We ran HSE06 on antisite indium on the phosphorus sublattice in indium phosphide (charge 0, spin 1, about C3v symmetry, nucleus: In with 3 P at 2.56 to 2.57 Å and 1 In at 2.65 Å, 2.65 Å from the atom with the most spin) (remark: the isotropic part lacks core polarization) and found that its smallest-magnitude principal value of the ¹¹⁵In hyperfine tensor is -121 MHz, its indium-115 hyperfine tensor eigenvalue with the second-largest absolute value is -121 MHz and its largest-magnitude principal component of the indium-115 hyperfine interaction is -125 MHz.